{"compound": "monoclinic Ca3Ag2Si4O14", "space_group": "C2/c, No. 15", "method": "r²SCAN", "E_g (r2SCAN, no SOC) [eV]": 1.28}
{"compound": "orthorhombic La2Ni3Ga5", "space_group": "Ibam, No. 72", "method": "r²SCAN", "average net Bader charge per La atom [e]": 1.46, "average net Bader charge per Ni atom [e]": -0.58, "average net Bader charge per Ga atom [e]": -0.24}